Computed values

ilmenite-type CuVO3 (R-3) | r2SCAN+U | net spin moment: 0.00 μB/atom
LaAsTe (Pnma) | r2SCAN meta-GGA | G-modulus: 37 GPa | elastic modulus: 92 GPa
corundum-type Mg4Ta2O9 | the RPA on formation and cohesion (on r2SCAN's orbitals) | RPA cohesive energy: 6.02 eV atom⁻¹ | RPA energy of formation ΔEf: -3.11 eV atom⁻¹
Ti3Nb13 (Amm2) | r2SCAN meta-GGA | ρ: 7.85 g/cm^3 | formation energy ΔEcp relative to the most competing phases: 23 meV/atom | E_coh: 6.08 eV atom⁻¹ | total density of states (TDOS) at EF: 1.50 per eV per atom